Calculated properties

crystal; symmetry; system; functional; remark; result
C6H6AgNO3S; P2_1/c; H-site vacancy (V_H), Wyckoff position 4e at (0.13, -0.01, 0.61); r2SCAN+rVV10 with HSE06 band edges; further charges may be stable; "ZPL energy for electron capture by the 0 charge state 1.83 eV; relaxation energy E_rel (electron capture, initial charge 0) 0.39 eV; average phonon energy for electron capture in charge state 0 89 meV; classical barrier for electron capture by multiphonon emission at a center of charge 0 1.36 eV; peak photon energy emitted if electron capture by the 0 charge state is radiative 1.45 eV; emission linewidth at 300 K for electron capture by the 0 charge state 0.45 eV"
smithsonite (zinc carbonate); R-3c; Eu substituting for Zn (Eu_Zn); r2SCAN with HSE06 band edges; -; "E_ZPL (hole capture, initial charge 0) 2.98 eV; reorganization energy for hole capture by the q = 0 defect 0.65 eV; mean phonon energy ħω for hole capture at q = 0 90 meV; Huang–Rhys factor (lower bound) for hole capture in the 0 charge state 7.2; crossing-point barrier for nonradiative multiphonon hole capture by the center in charge state 0 2.10 eV; luminescence peak if a centre of charge 0 captures a hole radiatively 2.34 eV"
calcium ferrite-type MgAl2O4; Pnma; Al vacancy, site 4c at 0.06 0.25 0.38; r2SCAN with HSE06 band edges; further charges may be stable; "ZPL energy for electron capture by the -2 charge state 4.19 eV; relaxation energy E_rel (electron capture, initial charge -2) 1.49 eV; average phonon energy for electron capture in charge state -2 78 meV; lower bound to the Huang-Rhys S factor for electron capture at a centre in charge state -2 19.1; classical barrier for electron capture by multiphonon emission at a center of charge -2 1.22 eV; peak photon energy emitted if electron capture by the -2 charge state is radiative 2.70 eV"
MgB12C2; Imma; N on C's site; r2SCAN with HSE06 band edges; -; "E_ZPL (hole capture, initial charge 0) 1.66 eV; reorganization energy for hole capture by the q = 0 defect 0.50 eV; mean phonon energy ħω for hole capture at q = 0 50 meV; Huang–Rhys factor (lower bound) for hole capture in the 0 charge state 9.9; crossing-point barrier for nonradiative multiphonon hole capture by the center in charge state 0 0.68 eV; luminescence peak if a centre of charge 0 captures a hole radiatively 1.17 eV"
ordered Ga0.5Al0.5F3; R-3; interstitial H (H_i); r2SCAN with HSE06 band edges; -; "E_ZPL (hole capture, initial charge -1) 6.55 eV; reorganization energy for hole capture by the q = -1 defect 3.00 eV; mean phonon energy ħω for hole capture at q = -1 74 meV; Huang–Rhys factor (lower bound) for hole capture in the -1 charge state 40.4; crossing-point barrier for nonradiative multiphonon hole capture by the center in charge state -1 1.05 eV; luminescence peak if a centre of charge -1 captures a hole radiatively 3.54 eV"
sulvanite-type copper vanadium telluride; P-43m; antisite vanadium on the Cu sublattice; r2SCAN+rVV10 with HSE06 band edges; -; "ZPL energy for electron capture by the +1 charge state 0.67 eV; relaxation energy E_rel (electron capture, initial charge +1) 0.03 eV; peak photon energy emitted if electron capture by the +1 charge state is radiative 0.63 eV; emission linewidth at 300 K for electron capture by the +1 charge state 0.09 eV"
ordered Mg0.4Zn0.6Se0.2S0.8; I-4m2; Co substituting for Mg (Co_Mg); r2SCAN with HSE06 band edges; further charges may be stable; "E_ZPL (hole capture, initial charge -1) 3.04 eV; reorganization energy for hole capture by the q = -1 defect 0.29 eV; mean phonon energy ħω for hole capture at q = -1 33 meV; Huang–Rhys factor (lower bound) for hole capture in the -1 charge state 8.8; crossing-point barrier for nonradiative multiphonon hole capture by the center in charge state -1 6.48 eV; luminescence peak if a centre of charge -1 captures a hole radiatively 2.74 eV"
w-aluminum nitride; -; Fe substituting for Al (Fe_Al); hybrid DFT (HSE06); -; "E_ZPL (hole capture, initial charge -1) 3.30 eV; reorganization energy for hole capture by the q = -1 defect 0.68 eV; mean phonon energy ħω for hole capture at q = -1 87 meV; Huang–Rhys factor (lower bound) for hole capture in the -1 charge state 7.9; crossing-point barrier for nonradiative multiphonon hole capture by the center in charge state -1 2.51 eV; luminescence peak if a centre of charge -1 captures a hole radiatively 2.62 eV"